{"formula": "tantalum disilicide (TaSi2)", "case": "thin (0001)-oriented layer, ≈9 Å thick, Ta → Zr substitution at the outermost Ta sites", "xc": "PBEsol", "D(E) averaged from about 0.2 eV below to about 0.2 eV above E_F [states/eV per atom]": 0.598}
{"formula": "CuPt-type GaAs0.5Sb0.5", "xc": "PBE", "remark": "doubtful", "D(E) averaged from about 0.2 eV below to about 0.2 eV above E_F [states/eV per atom]": 0.027}
{"formula": "NbNiAl2", "sg": "I-4m2", "xc": "PBE", "D(E) averaged from about 0.2 eV below to about 0.2 eV above E_F [states/eV per atom]": 0.847, "mean magnitude of the group velocity on the Fermi surface [10⁵ m/s]": 2.907}
{"formula": "(10-10)-oriented hexagonal Cr2 Ta1 surface", "sg": "P63/mmc", "case": "4.2 Å thin film", "xc": "r²SCAN", "remark": "doubtful", "D(E) averaged from about 0.2 eV below to about 0.2 eV above E_F [states/eV per atom]": 1.448}
{"formula": "rhombohedral Se1 Ta1 Te1", "sg": "R3m", "case": "2D slab, layer count 3", "xc": "PBEsol", "D(E) averaged from about 0.2 eV below to about 0.2 eV above E_F [states/eV per atom]": 0.864}
{"formula": "(010)-oriented orthorhombic O4 Pt1 Rh1 surface", "sg": "Cmmm", "case": "6.5 Å thin film", "xc": "PBE", "D(E) averaged from about 0.2 eV below to about 0.2 eV above E_F [states/eV per atom]": 0.699}
{"formula": "tetragonal diiron boride (Fe2B)", "sg": "I4/mcm", "case": "(101) surface, 6.4 Å thin film", "xc": "r²SCAN", "D(E) averaged from about 0.2 eV below to about 0.2 eV above E_F [states/eV per atom]": 0.416, "spin polarisation in the vicinity of the Fermi level [%]": -18.54, "largest single-site spin moment (m_max) [Bohr magnetons]": 2.694}
{"formula": "rhombohedral Ga1 In1 Li3", "sg": "R3m", "xc": "SCAN", "D(E) averaged from about 0.2 eV below to about 0.2 eV above E_F [states/eV per atom]": 0.201}
{"formula": "Pt2Ni3Cu", "case": "(001) film, about 12 Å thick ({101} on the underlying tetragonal axes)", "xc": "PBE", "remark": "doubtful", "D(E) averaged from about 0.2 eV below to about 0.2 eV above E_F [states/eV per atom]": 1.713}
{"formula": "orthorhombic titanium monosilicide (TiSi)", "sg": "Cmmm", "xc": "PBE", "D(E) averaged from about 0.2 eV below to about 0.2 eV above E_F [states/eV per atom]": 0.540}
{"formula": "monoclinic Co1 Cu1", "sg": "C2/m", "xc": "PBE", "D(E) averaged from about 0.2 eV below to about 0.2 eV above E_F [states/eV per atom]": 0.977, "mean magnitude of the group velocity on the Fermi surface [10⁵ m/s]": 2.651, "spin polarisation in the vicinity of the Fermi level [%]": -63.94, "largest single-site spin moment (m_max) [Bohr magnetons]": 1.626}
{"formula": "trigonal C3 Hf1 Ta2", "sg": "P-3m1", "xc": "PBE", "D(E) averaged from about 0.2 eV below to about 0.2 eV above E_F [states/eV per atom]": 0.265}
{"formula": "(110)-oriented fluorite-type nickel disilicide surface", "case": "11.4 Å thin film", "xc": "r²SCAN", "D(E) averaged from about 0.2 eV below to about 0.2 eV above E_F [states/eV per atom]": 0.225}
{"formula": "monoclinic ordered Zr0.5Ti0.5Se2", "sg": "P2/m", "case": "2D slab, layer count 3", "xc": "PBE+D3(BJ)", "remark": "doubtful", "D(E) averaged from about 0.2 eV below to about 0.2 eV above E_F [states/eV per atom]": 0.179}
{"formula": "SnCuO2", "sg": "P4mm", "xc": "optB86b-vdW+U", "D(E) averaged from about 0.2 eV below to about 0.2 eV above E_F [states/eV per atom]": 0.481, "mean magnitude of the group velocity on the Fermi surface [10⁵ m/s]": 3.119}
{"formula": "(0001)-oriented hcp iron surface", "case": "9.5 Å thin film", "xc": "r²SCAN", "remark": "doubtful", "D(E) averaged from about 0.2 eV below to about 0.2 eV above E_F [states/eV per atom]": 1.516}
{"formula": "(110)-oriented monoclinic C3 Nb4 Ta2 surface", "sg": "C2/m", "case": "9.2 Å thin film", "xc": "AM05", "D(E) averaged from about 0.2 eV below to about 0.2 eV above E_F [states/eV per atom]": 0.572}
{"formula": "CoAgAl", "sg": "P3m1", "case": "(11-20) surface, 7.0 Å film", "xc": "PBEsol", "D(E) averaged from about 0.2 eV below to about 0.2 eV above E_F [states/eV per atom]": 0.808, "spin polarisation in the vicinity of the Fermi level [%]": -36.51, "largest single-site spin moment (m_max) [Bohr magnetons]": 1.566}
{"formula": "(001)-oriented tetragonal C3 Sc1 Zr2 surface", "sg": "I4/mmm", "case": "13.8 Å thin film", "xc": "PBEsol", "D(E) averaged from about 0.2 eV below to about 0.2 eV above E_F [states/eV per atom]": 0.439}
{"formula": "(100)-oriented α-NbPd3 surface", "case": "3.9 Å thin film", "xc": "PBEsol", "D(E) averaged from about 0.2 eV below to about 0.2 eV above E_F [states/eV per atom]": 1.163}
{"formula": "nickel germanide (NiGe)", "case": "thin (100)-oriented layer, ≈8 Å thick, Ge → Si substitution at the outermost Ge sites", "xc": "r²SCAN", "remark": "doubtful", "D(E) averaged from about 0.2 eV below to about 0.2 eV above E_F [states/eV per atom]": 0.547}
{"formula": "FeGeSi", "sg": "Ima2", "case": "(010) surface, 5.7 Å film", "xc": "PBEsol", "D(E) averaged from about 0.2 eV below to about 0.2 eV above E_F [states/eV per atom]": 0.587, "spin polarisation in the vicinity of the Fermi level [%]": -2.18, "largest single-site spin moment (m_max) [Bohr magnetons]": 1.066}
{"formula": "tetragonal iridium oxide (IrO2)", "sg": "P42/mnm", "case": "(100) surface, 11.2 Å thin film", "xc": "PBEsol", "D(E) averaged from about 0.2 eV below to about 0.2 eV above E_F [states/eV per atom]": 0.782}
{"formula": "FeSi-type PtGa", "xc": "PBE", "D(E) averaged from about 0.2 eV below to about 0.2 eV above E_F [states/eV per atom]": 0.212}